{"compound": "Zn3MgSe4", "space_group": "#156", "method": "vdW-DF-cx", "volume [Å³/atom]": 24.4}